crystal	space group	case	theory	remark	result
orthorhombic Ta2O5	Pmmn	-1% biaxial strain in the (100) plane	PBE	-	longest distance from O to its first shell of neighbours 2.202 Å; strain normal to the (100) plane 0.772 %
CsAsCl4	Cmmm	-	PBEsol	doubtful	mean electron mass 0.74 m_e
rhombohedral LiNO3	R-3c	-0.5% uniaxial strain along [11-20]	PBEsol	-	energy relative to the unstrained cell 0.136 meV/atom; uniaxial stress, positive in tension -0.472 GPa
rhombohedral BaFe2TiO6	R3	-	LDA	-	largest spin moment on one atom 3.487 μB
MgCd2HgSe4	Pmm2	+3% uniaxial strain along [010]	PBE	-	hole mass (harmonic mean over directions) 0.197 m_e; energy relative to the unstrained cell 3.235 meV/atom; uniaxial stress, positive in tension 1.221 GPa
tetragonal Sr2RuSnO6	I4/m	+1.6% uniaxial strain along [001]	PBEsol	-	net moment 0.20 μB/atom
rhombohedral BiSb7Te12	R3m	+1% biaxial strain in the (0001) plane	PET-OMAD-S+D3(BJ) (machine-learned potential)	-	volume 30.1 Å³/atom
rhombohedral Li2TaNbO6	R3	+2.4% biaxial strain in the (0001) plane, other dimensions held	PBE0@PBE	-	calculated band gap 6.70 eV